Relaxed structures from a DFT study of these cases:
- C on Si's site with added H near the interface of SiO2 on the polar faces of 4H-SiC
- C on Si's site near the interface of SiO2 on the polar faces of 4H-SiC

They can include metastable forms and reference structures, such as a clean host or a free molecule. Learned potentials proposed many of the starting structures, and made any amorphous part.

A periodic cell (C92H9O63Si119, charge -1), relaxed in r2SCAN:
283
Lattice="11.0972 0 0 -0.4268 11.089 0 -0.8096 0.6209 25.9901" pbc="T T T"
C 4.059 4.667 0.519
C 3.191 7.647 0.642
C 7.966 1.057 0.716
C 4.934 1.655 0.672
C 9.093 6.193 0.747
C 8.266 8.831 0.724
C 10.824 0.18 0.78
C 1.876 2.433 0.762
C 9.986 3.138 0.85
C 7.03 3.913 0.801
C 0.897 5.396 0.785
C 6.342 6.92 0.76
C 0.223 8.344 0.847
C 5.302 9.836 0.759
C 2.311 10.598 0.755
Si 3.627 2.927 1.244
Si 2.72 5.891 1.17
Si 7.062 10.277 1.201
Si 5.773 5.177 1.304
C 7.893 7.329 1.284
Si 4.933 8.1 1.323
Si 1.445 0.701 1.379
Si 6.604 2.19 1.354
Si 0.584 3.642 1.381
Si 8.724 4.449 1.378
Si 10.784 6.656 1.45
Si 1.919 8.854 1.363
Si 9.97 9.512 1.353
Si 4.036 11.061 1.354
Si 9.619 1.428 1.496
C 7.879 7.34 3.002
C 2.742 5.868 3.128
C 7.039 10.334 3.148
C 6.593 2.175 3.24
C 3.616 2.922 3.171
C 5.72 5.134 3.198
C 4.876 8.096 3.207
C 1.914 8.837 3.247
C 10.001 9.561 3.246
C 4.035 11.055 3.237
C 1.468 0.7 3.262
C 9.593 1.424 3.334
C 0.617 3.646 3.267
C 8.727 4.393 3.263
C -0.242 6.617 3.303
Si 6.611 8.581 3.748
Si 6.178 0.445 3.835
Si 3.185 1.2 3.85
Si 5.309 3.41 3.836
Si 2.336 4.152 3.819
Si 7.441 5.643 3.79
Si 4.443 6.366 3.809
Si 1.484 7.101 3.84
Si 9.553 7.838 3.827
Si 0.204 1.929 3.911
Si 8.295 2.671 3.879
Si 10.433 4.882 3.881
Si 3.614 9.329 3.86
Si 0.616 10.054 3.869
Si 8.722 10.781 3.871
C 6.171 0.432 5.74
C 5.311 3.4 5.741
C 2.341 4.145 5.736
C 7.44 5.636 5.709
C 4.447 6.363 5.719
C 1.487 7.094 5.743
C 9.561 7.831 5.736
C 6.6 8.575 5.685
C 3.184 1.19 5.758
C 0.198 1.919 5.792
C 8.292 2.658 5.766
C 10.44 4.871 5.766
C 3.61 9.322 5.758
C 0.618 10.05 5.77
C 8.72 10.779 5.762
Si 5.73 5.135 6.337
Si -0.229 6.603 6.347
Si 7.859 7.35 6.342
Si 4.891 8.084 6.344
Si 1.478 0.687 6.394
Si 9.573 1.417 6.372
Si 6.584 2.154 6.364
Si 3.611 2.911 6.379
Si 0.635 3.65 6.373
Si 8.72 4.39 6.35
Si 2.757 5.865 6.372
Si 1.905 8.817 6.378
Si 10 9.551 6.374
Si 7.015 10.289 6.365
Si 4.039 11.043 6.379
C 8.723 4.375 8.239
C 5.726 5.126 8.232
C -0.22 6.601 8.235
C 7.858 7.347 8.228
C 1.476 0.685 8.29
C 9.573 1.405 8.252
C 6.577 2.139 8.255
C 3.61 2.899 8.284
C 0.639 3.643 8.257
C 2.756 5.857 8.276
C 4.889 8.078 8.252
C 1.905 8.812 8.275
C 10.007 9.549 8.27
C 7.011 10.289 8.271
C 4.033 11.035 8.284
Si 10.033 3.121 8.842
Si 6.989 3.871 8.829
Si 9.157 6.128 8.817
Si 7.87 0.927 8.904
Si 4.88 1.664 8.934
Si 1.905 2.415 8.92
Si 4.032 4.622 8.909
Si 1.047 5.363 8.9
Si 6.162 6.844 8.878
Si 3.188 7.58 8.905
Si 0.194 8.315 8.891
Si 8.293 9.058 8.891
Si 5.307 9.796 8.911
Si 2.329 10.536 8.91
Si -0.669 11.279 8.899
C 10.045 3.101 10.71
C 6.98 3.854 10.686
C 9.157 6.125 10.672
C 7.874 0.926 10.823
C 1.903 2.415 10.832
C 4.034 4.615 10.824
C 1.047 5.35 10.817
C 6.162 6.835 10.782
C 3.19 7.574 10.819
C 0.189 8.303 10.789
C 8.292 9.051 10.793
C 5.306 9.789 10.824
C 2.323 10.531 10.804
C -0.672 11.28 10.799
C 4.875 1.656 10.869
Si 8.727 4.36 11.103
Si 1.467 0.68 11.412
Si 6.602 2.167 11.449
Si 5.767 5.097 11.389
Si -0.262 6.567 11.394
Si 7.877 7.304 11.384
Si 1.893 8.804 11.418
Si 10.009 9.548 11.396
Si 7.017 10.283 11.439
Si 9.582 1.429 11.452
Si 3.596 2.905 11.501
Si 0.598 3.627 11.455
Si 2.76 5.849 11.453
Si 4.898 8.064 11.462
Si 4.017 11.002 11.48
C 8.733 4.337 12.829
C 1.471 0.675 13.274
C 5.81 5.077 13.274
C -0.289 6.532 13.298
C 7.896 7.269 13.283
C 1.874 8.794 13.298
C 10.011 9.557 13.27
C 7.017 10.275 13.332
C 9.579 1.448 13.443
C 6.615 2.172 13.388
C 0.558 3.622 13.416
C 2.777 5.856 13.365
C 4.914 8.05 13.411
C 4.013 10.976 13.408
C 3.577 2.916 13.471
Si 7.631 5.437 13.803
Si 9.592 7.811 13.847
Si 8.35 2.877 13.889
Si 10.19 4.792 13.857
Si 4.549 6.294 13.931
Si 1.415 7.07 13.901
Si 0.613 10.04 13.891
Si 8.723 10.77 13.944
Si 6.164 0.42 13.968
Si 3.156 1.141 13.977
Si 0.221 1.868 14.007
Si 5.343 3.408 13.967
Si 2.24 4.191 14.048
Si 6.658 8.521 13.966
Si 3.552 9.208 14.043
C 8.713 4.407 15.156
H 1.253 7.142 15.348
O 9.537 7.931 15.479
O 0.664 10.196 15.54
O 6.052 0.402 15.584
O 2.946 1.011 15.612
O 5.51 3.611 15.601
O 4.786 6.151 15.563
O 6.983 8.544 15.601
O 8.727 10.497 15.579
O 0.424 1.643 15.672
O 1.982 4.463 15.667
O 3.329 8.917 15.664
Si 8.481 8.982 16.142
Si 1.522 0.522 16.245
H 8.693 4.445 16.243
Si 5.18 4.898 16.529
H 10.375 1.698 17.106
Si 2.389 5.1 17.111
O 2.43 6.717 17.103
Si 3.077 8.211 17.122
Si 6.214 0.682 17.152
O 7.432 1.721 17.334
O 3.873 4.543 17.411
O 6.268 5.258 17.663
O 8.753 8.887 17.708
O 4.871 1.365 17.761
O 4.533 8.133 17.809
O 6.09 10.333 17.849
O 1.2 11.449 17.848
O 9.995 1.439 17.956
O 2.086 9.066 18.074
O 1.496 4.535 18.335
Si 8.59 2.062 18.411
O 8.702 3.684 18.535
O 8.94 6.386 18.696
Si 5.584 9.014 18.651
Si 8.392 7.899 18.936
O 6.78 8.001 19.05
Si 1.481 10.275 18.968
Si 4.546 2.149 19.149
O 2.98 2.532 19.244
Si 5.873 4.984 19.256
O 5.478 3.426 19.378
Si 8.692 4.988 19.502
Si 1.868 3.625 19.646
H 4.821 5.871 19.74
O 0.092 9.927 19.712
O 8.152 1.335 19.789
O 4.88 9.528 19.995
O 7.215 5.161 20.144
O 0.506 2.91 20.155
O 2.525 10.621 20.177
O 4.963 1.128 20.319
O 9.072 8.473 20.267
O 9.782 4.753 20.66
Si 4.073 10.724 20.709
O 2.434 4.535 20.887
Si -0.998 9.569 20.855
Si 8.649 1.038 21.301
Si -0.525 3.48 21.293
O 9.229 10.849 21.326
O 9.53 2.337 21.727
O 1.032 6.547 21.757
O -0.287 8.871 22.14
O 7.331 0.822 22.221
Si 1.635 5.102 22.194
O 4.508 10.611 22.258
O 0.419 4.049 22.488
Si 0.173 7.444 22.8
O 9.955 6.612 23.233
Si 5.664 11.364 23.154
O 2.494 5.339 23.539
H 9.388 8.607 23.757
O 5.281 1.406 23.965
O 1.188 7.79 24.027
O 6.641 8.078 24.219
O 4.23 3.662 24.254
O 5.003 5.997 24.342
O 3.925 8.226 24.341
O 2.207 10.085 24.303
O 6.237 10.409 24.291
O -0.049 11.497 24.335
O 2.684 1.575 24.362
O 9.735 2.334 24.382
O 8.492 4.856 24.408
O 8.625 10.677 24.39
O 8.922 8.276 24.539
Si 3.673 5.111 24.636
Si 4.137 2.165 24.786
Si 9.22 6.396 24.758
Si 2.403 8.551 24.776
Si 7.516 9.435 24.803
Si 9.997 0.789 24.903
Si 5.306 7.506 24.861
Si 1.452 11.369 24.897
Si 8.704 3.383 25.111
O 7.423 2.262 25.34
O -0.353 6.021 25.392
H 0.988 3.06 25.656
H 6.246 4.542 25.698
H -0.594 8.919 25.749
H 4.455 10.439 25.656

A periodic cell (C92H9O63Si119, charge -1), relaxed in r2SCAN:
283
Lattice="11.0972 0 0 -0.4268 11.089 0 -0.8096 0.6209 25.9901" pbc="T T T"
C 4.033 4.677 0.54
C 7.952 1.025 0.709
C 4.918 1.633 0.655
C 3.179 7.628 0.655
C 10.803 0.121 0.802
C 1.855 2.405 0.765
C 9.963 3.113 0.83
C 7.003 3.882 0.822
C 0.87 5.367 0.766
C 6.337 6.896 0.836
C 8.308 8.735 0.805
C 5.302 9.803 0.772
C 2.3 10.569 0.766
C 0.208 8.303 0.866
C 8.975 6.197 1.002
Si 3.609 2.912 1.241
Si 2.692 5.88 1.197
Si 7.075 10.227 1.184
Si 5.755 5.15 1.341
Si 1.431 0.67 1.388
Si 6.589 2.16 1.357
Si 0.56 3.617 1.381
Si 8.689 4.446 1.413
C 7.89 7.267 1.44
Si 4.918 8.078 1.36
Si 1.902 8.825 1.379
Si 9.982 9.469 1.433
Si 4.031 11.037 1.356
Si 9.601 1.399 1.499
Si 10.709 6.61 1.453
C 2.727 5.851 3.147
C 7.845 7.324 3.102
C 7.036 10.301 3.149
C 6.578 2.144 3.246
C 3.603 2.902 3.171
C 5.706 5.109 3.227
C 4.861 8.077 3.236
C 4.024 11.034 3.24
C 1.454 0.676 3.271
C 9.58 1.394 3.339
C 0.6 3.623 3.268
C 8.706 4.338 3.306
C -0.24 6.587 3.321
C 1.902 8.814 3.262
C 9.999 9.527 3.297
Si 6.17 0.417 3.838
Si 5.296 3.382 3.847
Si 2.319 4.132 3.824
Si 7.43 5.608 3.833
Si 4.429 6.344 3.831
Si 6.592 8.565 3.797
Si 3.174 1.18 3.853
Si 0.19 1.906 3.917
Si 8.279 2.635 3.902
Si 10.414 4.855 3.895
Si 1.469 7.078 3.861
Si 9.546 7.799 3.868
Si 3.598 9.31 3.875
Si 0.612 10.032 3.895
Si 8.712 10.753 3.889
C 6.16 0.411 5.746
C 2.329 4.127 5.742
C 7.427 5.611 5.741
C 4.436 6.346 5.738
C 6.583 8.563 5.72
C 3.173 1.174 5.763
C 0.185 1.9 5.799
C 8.279 2.628 5.788
C 5.3 3.379 5.752
C 10.429 4.85 5.782
C 1.478 7.079 5.763
C 9.554 7.808 5.767
C 3.597 9.307 5.771
C 0.61 10.033 5.79
C 8.708 10.759 5.778
Si 1.468 0.673 6.404
Si 9.562 1.397 6.386
Si 6.572 2.133 6.376
Si 3.599 2.895 6.386
Si 0.624 3.632 6.382
Si 8.71 4.365 6.366
Si 5.718 5.115 6.355
Si 2.746 5.848 6.385
Si -0.237 6.582 6.366
Si 7.847 7.331 6.362
Si 4.877 8.069 6.364
Si 1.896 8.8 6.394
Si 9.992 9.532 6.39
Si 7.003 10.274 6.385
Si 4.028 11.028 6.386
C 5.714 5.114 8.247
C 7.847 7.335 8.244
C 1.467 0.675 8.299
C 9.565 1.393 8.264
C 6.566 2.127 8.266
C 3.6 2.888 8.291
C 0.631 3.631 8.266
C 8.715 4.362 8.253
C 2.746 5.844 8.288
C -0.229 6.587 8.251
C 4.876 8.067 8.268
C 1.895 8.801 8.289
C 9.998 9.537 8.283
C 7.002 10.28 8.286
C 4.024 11.024 8.29
Si 6.979 3.86 8.838
Si 9.148 6.117 8.829
Si 7.861 0.919 8.914
Si 4.87 1.654 8.941
Si 1.897 2.405 8.927
Si 10.024 3.11 8.851
Si 4.021 4.611 8.918
Si 1.038 5.351 8.911
Si 6.151 6.833 8.89
Si 3.178 7.569 8.917
Si 0.184 8.304 8.902
Si 8.284 9.048 8.902
Si 5.297 9.786 8.92
Si 2.32 10.527 8.917
Si -0.677 11.268 8.908
C 10.038 3.098 10.717
C 6.972 3.85 10.694
C 9.149 6.121 10.682
C 7.865 0.924 10.83
C 1.895 2.413 10.837
C 4.026 4.612 10.831
C 1.038 5.347 10.826
C 6.153 6.832 10.792
C 3.181 7.57 10.828
C 0.181 8.298 10.798
C 8.284 9.046 10.801
C 5.298 9.786 10.829
C 2.316 10.527 10.809
C -0.68 11.275 10.805
C 4.867 1.653 10.874
Si 8.719 4.357 11.109
Si 1.46 0.677 11.412
Si 5.759 5.095 11.395
Si -0.271 6.564 11.403
Si 7.869 7.301 11.394
Si 1.885 8.802 11.422
Si 10.001 9.544 11.401
Si 7.01 10.279 11.441
Si 9.574 1.427 11.454
Si 6.594 2.166 11.454
Si 3.589 2.903 11.504
Si 0.591 3.625 11.459
Si 2.752 5.846 11.459
Si 4.89 8.063 11.467
Si 4.01 11 11.481
C 8.727 4.34 12.835
C 1.465 0.678 13.271
C 5.803 5.082 13.278
C -0.298 6.535 13.309
C 7.889 7.272 13.294
C 1.867 8.798 13.3
C 10.004 9.558 13.274
C 7.013 10.277 13.329
C 9.572 1.453 13.439
C 6.608 2.177 13.392
C 0.553 3.629 13.416
C 2.771 5.861 13.37
C 4.907 8.057 13.413
C 4.01 10.982 13.407
C 3.572 2.922 13.472
Si 7.624 5.439 13.809
Si 8.344 2.88 13.892
Si 10.183 4.795 13.861
Si 4.543 6.302 13.929
Si 1.408 7.075 13.905
Si 9.584 7.816 13.859
Si 0.605 10.045 13.889
Si 8.718 10.777 13.939
Si 6.164 0.423 13.96
Si 3.152 1.147 13.967
Si 0.214 1.877 13.993
Si 5.337 3.414 13.971
Si 2.237 4.195 14.049
Si 6.65 8.528 13.971
Si 3.545 9.218 14.038
C 8.707 4.408 15.16
H 1.245 7.151 15.351
O 9.525 7.946 15.492
O 0.652 10.211 15.537
O 6.085 0.394 15.576
O 2.944 1.021 15.6
O 5.508 3.634 15.603
O 4.785 6.174 15.561
O 6.974 8.565 15.607
O 8.722 10.517 15.574
O 0.42 1.666 15.654
O 1.988 4.474 15.669
O 3.314 8.946 15.659
Si 8.472 9.006 16.143
Si 1.513 0.545 16.22
H 8.687 4.448 16.246
Si 5.185 4.926 16.527
Si 6.229 0.728 17.133
H 10.411 1.768 17.068
Si 2.393 5.131 17.103
O 2.423 6.747 17.095
Si 3.058 8.243 17.114
O 7.466 1.746 17.317
O 3.88 4.582 17.415
O 4.89 1.481 17.657
O 6.278 5.297 17.653
O 8.732 8.951 17.712
O 4.518 8.167 17.792
O 1.189 11.501 17.819
O 10.036 1.532 17.929
O 6.046 10.396 17.887
O 2.06 9.101 18.059
O 1.5 4.574 18.329
Si 8.625 2.136 18.377
O 8.712 3.762 18.486
O 8.944 6.471 18.7
Si 5.553 9.049 18.651
Si 8.374 7.974 18.947
Si 1.437 10.322 18.928
Si 4.565 2.212 19.068
O 6.759 8.05 19.052
O 2.998 2.564 19.198
Si 5.896 5.033 19.25
O 5.49 3.478 19.376
Si 8.717 5.052 19.472
Si 1.908 3.664 19.629
O 0.029 10.011 19.643
H 4.853 5.927 19.74
O 8.212 1.433 19.774
O 4.813 9.521 19.996
O 7.244 5.201 20.134
O 2.474 10.692 20.133
O 5.002 1.131 20.172
O 0.555 2.95 20.158
O 9.023 8.575 20.283
O 9.836 4.817 20.6
Si 4.026 10.777 20.621
O 2.521 4.571 20.85
Si 10.087 9.657 20.838
Si 8.686 1.153 21.292
Si -0.467 3.57 21.274
O 9.246 10.947 21.355
O 1.244 6.695 21.636
O 9.571 2.448 21.734
O -0.195 8.947 22.041
Si 1.735 5.219 22.129
O 7.329 0.969 22.178
O 4.43 10.768 22.176
O 0.501 4.176 22.433
Si 0.311 7.545 22.669
O -0.879 6.491 22.98
Si 5.567 11.6 23.013
O 2.554 5.506 23.494
O 5.233 1.679 23.789
H 5.921 9.68 23.931
O 1.223 7.852 23.984
O 5.989 10.609 24.202
O 4.064 3.72 24.274
O 8.666 4.759 24.283
O 6.616 8.248 24.266
O 2.292 10.097 24.333
O 2.637 1.557 24.361
O 9.673 2.145 24.377
O 5.057 6.006 24.4
Si 9.516 6.225 24.433
O 3.98 8.226 24.398
O -0.071 11.357 24.36
O 8.63 10.401 24.474
O 9.008 7.801 24.567
Si 3.65 5.197 24.656
Si 4.07 2.214 24.762
Si 2.436 8.554 24.793
Si 9.968 0.614 24.933
Si 1.445 11.331 24.912
Si 5.347 7.502 24.959
Si 7.951 8.967 25.002
Si 8.724 3.297 25.09
O 7.383 2.248 25.328
O -0.241 5.896 25.333
H 0.968 3.027 25.658
H 6.23 4.52 25.72
H 4.442 10.412 25.671
H -0.594 8.881 25.764

A periodic cell (C92H9O63Si119, charge +3), relaxed in HSE06:
283
Lattice="11.0972 0 0 -0.4268 11.089 0 -0.8096 0.6209 25.9901" pbc="T T T"
O 9.68 5.662 0.396
C 4.167 4.656 0.496
C 4.982 1.659 0.64
C 6.217 6.984 0.553
C 3.212 7.624 0.598
C 8.184 8.986 0.558
C 10.86 0.037 0.739
C 8.004 1.047 0.725
C 7.154 3.949 0.717
C 0.167 8.208 0.75
C 2.343 10.525 0.725
C 1.958 2.34 0.754
C 10.113 2.97 0.813
C 1.123 5.228 0.758
C 5.317 9.849 0.758
C 7.471 7.713 1.006
Si 3.688 2.907 1.247
Si 2.863 5.839 1.187
Si 6.655 2.203 1.338
Si 8.868 4.237 1.328
Si 5.852 5.188 1.257
Si 4.89 8.129 1.31
Si 1.912 8.789 1.325
Si 9.959 9.415 1.344
Si 7.031 10.35 1.255
Si 1.489 0.62 1.37
Si 0.705 3.517 1.426
Si -0.101 6.494 1.366
Si 4.054 11.059 1.357
Si 9.681 1.298 1.511
C 7.888 7.329 2.156
C 2.816 5.83 3.117
C 1.504 0.641 3.24
C 6.644 2.154 3.21
C 3.67 2.894 3.155
C 8.814 4.367 3.188
C 5.808 5.128 3.163
C -0.207 6.523 3.209
C 4.932 8.063 3.192
C 1.934 8.781 3.2
C 10.014 9.471 3.231
C 7.073 10.289 3.172
C 4.067 11.03 3.223
C 9.648 1.351 3.329
C 0.679 3.576 3.276
C 7.921 7.317 3.482
Si 5.355 3.384 3.837
Si 2.397 4.111 3.838
Si 4.505 6.338 3.833
Si 1.549 7.047 3.828
Si 6.205 0.427 3.855
Si 3.22 1.168 3.859
Si 0.256 1.864 3.934
Si 8.352 2.606 3.871
Si 10.509 4.807 3.898
Si 7.491 5.488 3.919
Si 6.575 8.616 3.928
Si 3.636 9.298 3.858
Si 0.651 10.006 3.87
Si 8.758 10.721 3.912
Si 9.719 7.782 3.963
C 6.202 0.411 5.736
C 3.214 1.162 5.747
C 8.337 2.628 5.742
C 5.348 3.377 5.725
C 2.381 4.113 5.729
C 4.493 6.336 5.721
C 1.517 7.053 5.716
C 3.633 9.291 5.742
C 0.235 1.878 5.79
C 10.478 4.835 5.758
C 7.479 5.571 5.765
C 9.634 7.791 5.797
C 6.603 8.572 5.78
C 0.647 10.014 5.754
C 8.752 10.734 5.777
Si 1.515 0.653 6.41
Si 9.613 1.381 6.39
Si 6.619 2.132 6.375
Si 3.647 2.88 6.392
Si 0.679 3.61 6.389
Si 8.772 4.339 6.395
Si 5.752 5.097 6.381
Si 2.795 5.83 6.386
Si -0.173 6.553 6.397
Si 7.892 7.32 6.39
Si 4.899 8.059 6.401
Si 1.932 8.783 6.386
Si 10.046 9.528 6.423
Si 7.041 10.282 6.427
Si 4.066 11.016 6.392
C 6.608 2.119 8.247
C 5.75 5.103 8.245
C 7.885 7.323 8.243
C 1.504 0.657 8.285
C 9.599 1.381 8.25
C 3.641 2.875 8.277
C 0.672 3.616 8.253
C 8.759 4.345 8.25
C 2.783 5.833 8.271
C -0.183 6.567 8.25
C 4.904 8.055 8.274
C 1.929 8.783 8.266
C 10.035 9.526 8.286
C 7.036 10.277 8.296
C 4.059 11.01 8.277
Si 7.014 3.847 8.845
Si 9.188 6.104 8.838
Si 7.897 0.914 8.929
Si 4.907 1.642 8.945
Si 1.936 2.388 8.929
Si 10.067 3.093 8.858
Si 4.055 4.597 8.927
Si 1.08 5.332 8.923
Si 6.183 6.822 8.905
Si 3.207 7.555 8.929
Si 0.222 8.291 8.912
Si 8.317 9.041 8.919
Si 5.328 9.777 8.937
Si 2.355 10.511 8.919
Si -0.64 11.259 8.917
C 10.069 3.084 10.708
C 6.998 3.838 10.686
C 9.178 6.112 10.675
C 7.893 0.916 10.827
C 1.925 2.399 10.824
C 4.053 4.599 10.823
C 1.069 5.332 10.819
C 6.181 6.821 10.79
C 3.206 7.557 10.823
C 0.209 8.285 10.79
C 8.308 9.037 10.801
C 5.322 9.775 10.831
C 2.343 10.513 10.798
C -0.653 11.266 10.797
C 4.897 1.64 10.865
Si 8.748 4.344 11.099
Si 1.487 0.665 11.41
Si 5.786 5.083 11.4
Si -0.242 6.551 11.406
Si 7.896 7.29 11.4
Si 1.911 8.789 11.425
Si 10.027 9.534 11.401
Si 9.601 1.417 11.461
Si 6.619 2.155 11.462
Si 3.616 2.89 11.507
Si 0.62 3.611 11.461
Si 2.779 5.832 11.463
Si 4.913 8.05 11.477
Si 7.031 10.274 11.453
Si 4.033 10.989 11.489
C 8.747 4.329 12.819
C 1.483 0.668 13.264
C 5.826 5.072 13.277
C -0.277 6.522 13.3
C 7.909 7.26 13.29
C 1.885 8.786 13.294
C 10.021 9.548 13.264
C 7.022 10.275 13.34
C 9.588 1.443 13.423
C 6.627 2.168 13.389
C 0.572 3.617 13.402
C 2.792 5.847 13.361
C 4.925 8.044 13.414
C 4.021 10.97 13.407
C 3.589 2.909 13.464
Si 10.203 4.782 13.846
Si 7.648 5.426 13.799
Si 8.364 2.872 13.878
Si 4.56 6.286 13.933
Si 1.429 7.06 13.897
Si 9.604 7.805 13.854
Si 0.621 10.035 13.879
Si 8.736 10.768 13.932
Si 6.165 0.424 13.979
Si 3.163 1.137 13.972
Si 0.227 1.867 13.981
Si 5.354 3.405 13.968
Si 2.251 4.184 14.042
Si 6.67 8.518 13.969
Si 3.558 9.204 14.04
C 8.732 4.396 15.135
H 1.268 7.133 15.344
O 9.544 7.942 15.484
O 0.661 10.204 15.523
O 6.004 0.455 15.597
O 2.937 1.018 15.605
O 0.411 1.656 15.642
O 5.504 3.613 15.601
O 4.78 6.144 15.564
O 6.992 8.559 15.601
O 8.74 10.511 15.563
O 1.983 4.468 15.657
O 3.321 8.925 15.66
Si 8.491 9.001 16.127
Si 1.5 0.539 16.203
H 8.718 4.442 16.22
Si 5.161 4.893 16.528
H 10.366 1.785 17.035
Si 2.381 5.113 17.093
O 2.442 6.726 17.096
Si 3.017 8.238 17.108
Si 6.159 0.787 17.152
O 7.38 1.827 17.304
O 3.855 4.533 17.417
O 6.232 5.266 17.677
O 8.732 8.953 17.703
O 4.833 1.479 17.815
O 1.135 11.481 17.817
O 9.97 1.584 17.894
O 4.429 8.259 17.886
O 6.009 10.452 17.896
O 1.949 9.055 18.024
Si 8.565 2.189 18.334
O 1.466 4.593 18.328
O 8.675 3.796 18.544
O 8.913 6.486 18.722
Si 5.544 9.104 18.653
Si 8.341 7.986 18.926
Si 1.357 10.275 18.884
O 6.728 8.084 19.029
Si 4.494 2.276 19.184
Si 5.832 5.062 19.267
O 2.941 2.663 19.38
O 5.45 3.506 19.49
Si 8.643 5.092 19.507
O 8.134 1.446 19.717
Si 1.799 3.758 19.678
H 4.771 5.956 19.728
O 0.012 9.973 19.72
O 4.907 9.617 20.072
O 2.436 10.618 20.094
O 0.454 3.022 20.211
O 7.171 5.268 20.156
O 8.958 8.576 20.29
O 4.866 1.199 20.363
Si 3.952 10.789 20.546
O 9.714 4.868 20.701
Si 9.996 9.662 20.842
O 2.258 4.758 20.915
Si 8.627 1.165 21.201
Si -0.599 3.591 21.307
O 9.173 10.975 21.313
O 9.435 2.458 21.739
O 0.714 6.635 21.988
O 7.249 0.927 22.097
O -0.43 9.007 22.179
Si 1.49 5.234 22.258
O 4.292 10.731 22.26
O 0.307 4.14 22.566
H 3.615 10.435 22.922
Si -0.004 7.684 22.962
Si 5.624 11.588 23.041
O 2.458 5.509 23.546
O 9.766 7.037 23.752
O 5.232 1.558 23.875
O 1.102 8.016 24.111
O 6.098 10.522 24.123
O 4.115 3.711 24.191
O 5.059 6 24.232
O 3.949 8.218 24.157
O 6.783 8.158 24.204
O 9.82 2.06 24.319
O 8.761 4.552 24.305
O 2.465 10.149 24.253
O 8.683 10.437 24.273
O 0.022 11.214 24.319
O 2.646 1.585 24.364
Si 3.668 5.184 24.571
Si 5.339 7.522 24.677
Si 2.469 8.574 24.741
Si 7.324 9.651 24.693
Si 4.077 2.238 24.764
Si 9.614 5.84 24.813
Si 1.521 11.321 24.882
Si 9.656 11.632 24.858
Si 8.844 3.095 25.087
O 7.502 2.108 25.336
O 0.037 5.582 25.342
H 6.331 4.524 25.613
H -0.625 8.834 25.646
H 1.046 3.002 25.653
H 4.485 10.479 25.657
